ordered InSe<sub>0.5</sub>S<sub>0.5</sub> in P-3m1 | LDA (VWN) | computed band gap E<sub>g</sub>: 0.3 eV
Al<sub>5</sub>N<sub>2</sub>P<sub>2</sub>As in R3m, (11-20) facet, film thickness 7.1 Å | PBEsol | computed band gap E<sub>g</sub>: 1.3 eV